Q: What does PBEsol on HSE06 geometries give for Oᵢ–Nb_Hf in baddeleyite-type hafnium oxide (charge 0, spin 1/2, about C1 symmetry, nucleus: Hf with 8 O at 2.04 to 2.36 Å, 2.18 Å from the atom with the most spin) (remark: this charge is never the stable one; the isotropic part lacks core polarization)?
A: The Hf-177 isotropic HFCC is -16.6 MHz and the ¹⁷⁷Hf anisotropic hyperfine parameter b (A∥ = a + 2b) is -0.51 MHz.